DFT results

Ag2HgGeSeS3 (Cm, No. 8) by r2SCAN meta-GGA → largest longitudinal piezoelectric stress constant 0.40 C m⁻², effective d_33 along the optimum direction 10.6 pC/N, maximum piezoelectric strain constant in shear 20.5 pC/N, largest longitudinal piezoelectric voltage constant 78.4 mV m/N, largest squared thickness coupling factor 1.6 %, maximum thickness-shear electromechanical coupling coefficient k² 5.2 %
BiCuMo2O8 (P1) by r2SCAN meta-GGA → largest longitudinal piezoelectric stress constant 1.40 C m⁻², effective d_33 along the optimum direction 25.4 pC/N, maximum piezoelectric strain constant in shear 32.5 pC/N, magnitude of the hydrostatic piezoelectric coefficient d_h 11.6 pC/N, largest longitudinal piezoelectric voltage constant 41.4 mV m/N, largest effective e_31 of a substrate-clamped film 1.64 C m⁻²